Task: estimate the DFT (r2SCAN) result for interstitial H at the TiC(111)/4H-SiC(000-1) interface (3.05 × 10¹⁴ atoms per square centimeter) (remark: the cell has a built-in field; a lone dopant may differ; an idealized interface; this method failed its lab check on Si and Ge).
Answer: electron barrier 0.49 eV and hole barrier 2.11 eV

Task: estimate the r²SCAN+rVV10 with HSE06 band edges result for the AlF3(11−20)–Rh(111) interface.
Answer: electron barrier 2.07 eV

Q: What does r²SCAN with HSE06 band edges give for Li/diamond(001) (remark: this method failed its lab check)?
A: The electron barrier is 4.55 eV and the hole barrier is 0.75 eV.

Task: estimate the r²SCAN with HSE06 band edges result for Ni3Sn4/Ga2AsSb(001) (remark: this method failed its lab check).
Answer: electron barrier 0.17 eV and hole barrier 0.25 eV

Task: estimate the hybrid DFT (HSE06) result for Si(001)/TaSi2(10-10) heterointerface with B atoms occupying Si sites (1.12 × 10¹⁴ atoms per square centimeter) (remark: a nearly equal site gives another shift; this method puts another site lower; an idealized interface; the same calculation in r2SCAN failed its lab check).
Answer: electron barrier 0.84 eV and hole barrier 0.31 eV

Task: estimate the r²SCAN+rVV10 with HSE06 band edges result for Tl(0001) on LaGaO3(120) (orthorhombic perovskite structure).
Answer: electron barrier 1.93 eV

Q: What does r²SCAN+rVV10 with HSE06 band edges give for NiAl(110) on Li-ended LiAlO2(101) (γ-LiAlO2 structure)?
A: The electron barrier is 2.61 eV.

Q: What does r²SCAN+rVV10 with HSE06 band edges give for Pm-3n V3Sn(110) on F-43m AlAs(110) (remark: this method failed a lab check: a barrier's change between two metals on one substrate)?
A: The electron barrier is 0.73 eV and the hole barrier is 1.25 eV.

Q: What does r²SCAN+rVV10 with HSE06 band edges give for the orthorhombic TiGe2(010)/rhombohedral BaSnF6(11-20) interface (remark: this method failed a lab check: a barrier's change between two metals on one substrate)?
A: The electron barrier is 0.37 eV and the hole barrier is 7.38 eV.

Task: estimate the r²SCAN+rVV10 with HSE06 band edges result for the CaO(110)–Nb(110) interface.
Answer: electron barrier 1.28 eV

Q: What does r²SCAN+rVV10 with HSE06 band edges give for R32 Ni3S2(01-12) on Cm AlGa3N4(010) [wurtzite (11-20)] (remark: this method failed a lab check: a barrier's change between two metals on one substrate)?
A: The electron barrier is 1.65 eV and the hole barrier is 2.09 eV.

Q: What does r²SCAN with HSE06 band edges give for BeCu on diamond(001) (remark: this method failed its lab check)?
A: The electron barrier is 4.10 eV and the hole barrier is 1.20 eV.

Q: What does r²SCAN+rVV10 with HSE06 band edges give for monolayer GeSe on Sb(0001) (remark: this method failed a lab check: a barrier's change between two contacts, against spectra)?
A: The electron barrier is 0.995 eV and the hole barrier is 0.875 eV.

Q: What does r²SCAN+rVV10 with HSE06 band edges give for the tetragonal TiAl3(001)/TiO2(112) [I41/amd] interface (remark: this method failed a lab check: a barrier's change between two metals on one substrate)?
A: The electron barrier is 0.26 eV and the hole barrier is 3.33 eV.

Q: What does r²SCAN with HSE06 band edges give for PdCoO2/SiGe(110) (remark: this method failed its lab check)?
A: The electron barrier is 0.37 eV and the hole barrier is 0.66 eV.

Q: What does r²SCAN with HSE06 band edges give for Ta/AlAs(110) (remark: this method failed a lab check: a barrier's change between two contacts on one III–V crystal; this method failed a lab check: a barrier's change between two nitrides or other such compounds on Si or Ge)?
A: The electron barrier is 0.83 eV and the hole barrier is 1.17 eV.